PBEsol on rescaled r²SCAN geometries predicts that interstitial I in Ti2N (P42/mnm) (under 1 bar of I2, if no compound forms) (remark: not checked against measurements; the lowest interstitial has a host atom off its site, which may take a high barrier to reach; in the undisturbed crystal it would dissolve less, bind to vacancies more strongly and perhaps move faster; the small cell strains the interstitial, raising its energy) has a log10 of the iodine solubility (atoms per host atom) at 100 °C of -89.8, a log10 of the iodine solubility (atoms per host atom) at 400 °C of -51.9 and a log10 of the iodine solubility (atoms per host atom) at 800 °C of -34.3.
RPBE on rescaled r²SCAN geometries predicts that interstitial I in TiSi2 (Cmcm) (I takes a site of Si and pushes that atom out, under 1 bar each of HI and H2, if no compound forms) (remark: not checked against measurements; the lowest interstitial has a host atom off its site, which may take a high barrier to reach; the small cell strains the interstitial, raising its energy) has a log10 of the iodine solubility (atoms per host atom) at 100 °C of -121.6, a log10 of the iodine solubility (atoms per host atom) at 400 °C of -69.9 and a log10 of the iodine solubility (atoms per host atom) at 800 °C of -45.8.